DFT results

orthorhombic lanthanum copper arsenide LaCuAs [#63] was studied in vdW-DF-cx, where its average DOS within approximately ±0.4 eV of the Fermi level equals 0.621 states/eV per atom.

Ge substituting for Ga in Mn2RhGa [F-43m] (1 in 8) was studied in PBEsol (remark: not the ground state; doubtful), where its average DOS within approximately ±0.4 eV of the Fermi level equals 0.658 states/eV per atom, its spin polarization around the Fermi energy equals 45.96 %, its net spin magnetic moment per cell equals 16.74 Bohr magnetons and its maximum spin magnetic moment on a single atom equals 3.074 Bohr magnetons.

Within LDA, a substitutional C impurity at the N site (C(N)) (site 2 of 2) in trigonal tantalum tungsten nitride TaWN [#157] (1 out of 9) is found to have an average DOS within approximately ±0.4 eV of the Fermi level of 0.498 states/eV per atom.

Within r2SCAN, a substitutional Cr impurity at the vanadium site (Cr(V)) in Cu3Au-type VPt3 (1 out of 8) is found to have an average DOS within approximately ±0.4 eV of the Fermi level of 0.906 states/eV per atom, a spin polarization around the Fermi energy of 54.72 %, a net spin magnetic moment per cell of 12.75 Bohr magnetons and a maximum spin magnetic moment on a single atom of 3.457 Bohr magnetons.

Cs substituting for Ba in BaRh2Zn2 [I4/mmm] (1 in 5) was studied in HSE03, where its average DOS within approximately ±0.4 eV of the Fermi level equals 0.323 states/eV per atom.

Within r2SCAN+D3(BJ), a substitutional In impurity at the Ga site (In(Ga)) (3-fold site) in monoclinic GaB3N2P2 [#8] (1 out of 4) is found to have an average DOS within approximately ±0.4 eV of the Fermi level of 0.098 states/eV per atom.

tetragonal yttrium lutetium copper oxide YLuCu4O8 [#82] was studied in AM05 (remark: doubtful: the run may have ended in a false, metastable or unconverged electronic or spin state), where its average DOS within approximately ±0.4 eV of the Fermi level equals 0.482 states/eV per atom and its maximum spin magnetic moment on a single atom equals 0.000 Bohr magnetons.

Neutral S on the Mo site (S(Mo)) (site 1 of 2) in monoclinic vanadium molybdenum niobium sulfide VMo2NbS8 [#8] (24 atoms per supercell) was studied in HSE06+D3(BJ), where its average DOS within approximately ±0.4 eV of the Fermi level equals 0.271 states/eV per atom.

La3Y3P2As4 [C2] was studied in r2SCAN, where its average DOS within approximately ±0.4 eV of the Fermi level equals 0.084 states/eV per atom and its mixing energy relative to La3PAs2 and Y3PAs2 in the Immm structure equals 24.66 meV per atom.

A neutral Zr monovacancy (V(Zr)) in trigonal zirconium nitride Zr2N [#164] (27 atoms per supercell) was studied in r2SCAN+SOC, where its average DOS within approximately ±0.4 eV of the Fermi level equals 0.705 states/eV per atom.

Within PBEsol, a neutral Ga vacancy (site 2 of 3) in Sr2Au3Ga4Bi [P-4m2] (30-atom cell) (remark: doubtful: it relaxed to a cell whose proportions differ from the given one's by over 8%) is found to have an average DOS within approximately ±0.4 eV of the Fermi level of 0.415 states/eV per atom.

Within SG4, a neutral Sc-on-Al antisite in ScZnGaAl [Pmmm] (32-atom cell) is found to have an average DOS within approximately ±0.4 eV of the Fermi level of 0.390 states/eV per atom.